Calculated properties

Formula & Space group & System & lab value & Method & Result \\
\hline
BaCuRuAs2 & I-4m2 & +3% uniaxial strain along [001] & - & PBE & lattice parameter a 4.086 Å; lattice constant c 13.05 Å; mass per unit volume 6.885 g/cm³; average nearest-neighbor distance 2.655 Å; shortest Ba–neighbor distance in the first coordination shell 3.461 Å; maximum distance from Ba to its first-shell neighbors 4.620 Å \\
HfZr$_5$N$_6$ & C2/m & [010] axis strained uniaxially by +1% & - & PBEsol & lattice parameter a 5.552 Å; unit cell dimension b 9.741 Å; lattice constant c 5.552 Å; mass per unit volume 8.440 g/cm³; average nearest-neighbor distance 2.252 Å; shortest Zr–neighbor distance in the first coordination shell 2.268 Å \\
Cs2KMn2F9 & P63/mmc & - & - & PBE+U & lattice parameter a 6.235 Å; lattice constant c 15.59 Å \\
NiAs-type MoN & P6$_3$/mmc & - & MoN (phase not stated): density 9180 kg/m³ & PBE & lattice parameter a 2.862 Å; lattice constant c 5.685 Å; mass per unit volume 9.057 g/cm³; average nearest-neighbor distance 2.179 Å; shortest Mo–neighbor distance in the first coordination shell 2.179 Å; maximum distance from Mo to its first-shell neighbors 2.179 Å \\
Ga$_2$NP & P3m1 & [11-20] axis strained uniaxially by +0.75% & - & PBE & lattice parameter a 3.558 Å; lattice constant c 17.61 Å; mass per unit volume 4.735 g/cm³; average nearest-neighbor distance 2.099 Å; shortest N–neighbor distance in the first coordination shell 1.963 Å; maximum distance from N to its first-shell neighbors 2.137 Å \\
In3AsSb2 & P3m1 & - & - & PBEsol & lattice parameter a 4.512 Å; lattice constant c 11.06 Å; mass per unit volume 5.646 g/cm³; average nearest-neighbor distance 2.728 Å \\
Sb$_4$SeTe$_5$ & P1 & (010) plane strained biaxially by +1% & - & r2SCAN+D3(BJ) & lattice parameter a 4.280 Å; unit cell dimension b 7.295 Å; lattice constant c 10.62 Å; mass per unit volume 6.207 g/cm³; average nearest-neighbor distance 2.953 Å; shortest Se–neighbor distance in the first coordination shell 2.745 Å \\
LiScS$_2$ & P3m1 & (0001) plane strained biaxially by +1.5% & - & PBE+D3(BJ) & lattice parameter a 3.986 Å; lattice constant c 17.97 Å; mass per unit volume 2.337 g/cm³; average nearest-neighbor distance 2.401 Å; shortest S–neighbor distance in the first coordination shell 2.307 Å; maximum distance from S to its first-shell neighbors 2.802 Å \\
NbWS2Te2 & P3m1 & +0.5% uniaxial strain along [1-100] & - & PBE+D3(BJ) & lattice parameter a 3.405 Å; lattice constant c 12.89 Å; mass per unit volume 7.673 g/cm³; average nearest-neighbor distance 2.546 Å; shortest Nb–neighbor distance in the first coordination shell 2.442 Å; maximum distance from Nb to its first-shell neighbors 2.447 Å \\
TaW2ReSe8 & P-6m2 & - & - & PBE+D3(BJ) & lattice parameter a 3.330 Å; lattice constant c 25.13 Å; mass per unit volume 9.404 g/cm³; average nearest-neighbor distance 2.543 Å \\
Ba$_2$NbSnO$_6$ & P4/mmm & at 10 GPa & - & PBE & lattice parameter a 4.082 Å; lattice constant c 8.198 Å; mass per unit volume 7.077 g/cm³; average nearest-neighbor distance 2.197 Å; shortest Nb–neighbor distance in the first coordination shell 1.996 Å; maximum distance from Nb to its first-shell neighbors 2.041 Å \\
O1-NiO$_2$ & - & (0001) plane strained biaxially by +1.5% & - & PBE+D3(BJ) & lattice parameter a 2.861 Å; mass per unit volume 4.914 g/cm³; average nearest-neighbor distance 1.893 Å; shortest O–neighbor distance in the first coordination shell 1.893 Å; maximum distance from O to its first-shell neighbors 1.893 Å \\